With r2SCAN+rVV10, we obtain for La4SnSbS2 (P2/m) a reflectivity for light of wavelength 450 nm of 33 %, a reflectivity for light of wavelength 550 nm of 32 %, a reflectivity for light of wavelength 633 nm of 33 % and a reflectivity for light of wavelength 650 nm of 33 %. With r2SCAN, we obtain for Pd3SbTe (Pmc2_1) a principal component of the electric field gradient at the antimony site of 16.6 ×10²¹ V/m², an antimony electric field gradient (EFG) asymmetry parameter of 0.17, a magnitude of the Sb quadrupole coupling constant of 218 MHz, a frequency of the uppermost Sb NQR line of 64.9 MHz, a principal component of the electric field gradient at the tellurium site of -12.7 ×10²¹ V/m² and a tellurium electric field gradient (EFG) asymmetry parameter of 0.36. With r2SCAN + SOC, we obtain for K2CaCd2O4 (C2/m) a r2SCAN+SOC band gap of 1.68 eV. With r2SCAN+rVV10, we obtain for In3Te (Imma) a reflectivity for light of wavelength 450 nm of 69 %, a reflectivity for light of wavelength 550 nm of 66 %, a reflectivity for light of wavelength 633 nm of 63 % and a reflectivity for light of wavelength 650 nm of 62 %. Calculations on Ag2Ta2(P2O7)3 (P6_3/m) with r2SCAN yield a V/N of 14.7 Å3/atom. Calculations on La4ZrSn3 (I4/mcm) with r2SCAN yield a V/N of 30.2 Å3/atom. Calculations on Pd3Cu3Au2 (Pmmm) with r2SCAN yield a NN Cu–Au separation of 2.65 Å, a NN Pd–Cu separation of 2.69 Å and a nearest-neighbour Pd–Pd distance of 2.71 Å. Calculations on BaTb2S4 (Pnma) with r2SCAN+rVV10 shifted to the HSE06 gap yield a refractive index for 589 nm light polarised parallel to the a-axis of 2.44, a refractive index n_b at 589 nm of 2.50 and a refractive index at 589 nm for light polarized along c of 2.48.